formula & symmetry & system & functional & remark & result \\
\hline
tetragonal AlZnMn$_2$ & P4/mmm & - & PET-OMat-S (machine-learned potential) & - & formation energy -0.14 eV per atom \\
monoclinic Al$_6$Ag & C2/m & copper-on-silver substitution, 1 in 4 & LDA & doubtful: it includes the strain energy of another functional's geometry & substitution energy -0.05 eV \\
(11$\bar{2}$0) rhombohedral ordered ZnSe$_{0.5}$Te$_{0.5}$ surface & R3m & 8.3 Å film & r2SCAN & - & surface energy 0.31 J/m² \\
Sn$_3$HfSe$_6$S$_2$ & - & two-dimensional structure & HSE06@PBE & - & calculated band gap 0.94 eV \\